{"compound": "HfSnO4", "space_group": "Cmmm, orthorhombic", "system": "(010) slab, d_slab = 13.6 Å", "method": "SevenNet-0+D3(BJ) (machine-learned potential)", "surface formation energy [J m⁻²]": 1.37}
{"compound": "wurtzite InN", "system": "(10-10) slab, d_slab = 6.1 Å", "method": "PET-OMAD-S (machine-learned potential)", "surface formation energy [J m⁻²]": 1.25}